PBE predicts that Mg2 S4 Se1 Zn3 [R3m] has a calculated E_gap of 1.82 eV.
MACE-MPA-0 (machine-learned potential) predicts that As1 Ba1 Ni2 P1 [P4mm] has a C44 of 41.54 GPa.
PBE predicts that C1 Mo1 Ti1 [P3m1] (+1% uniaxial strain along [0001], other dimensions held) has an average DOS within approximately ±0.2 eV of the Fermi level of 0.599 states/eV per atom, a mean carrier speed at the Fermi energy of 1.939 10⁵ m/s, a ΔE vs. the undeformed cell of 1.338 meV/atom and a uniaxial stress σ (positive in tension) of 3.819 GPa.
PBE+U gives Gd3Al2Sb3P6 [I-43m] a lattice parameter a of 11.40 Å.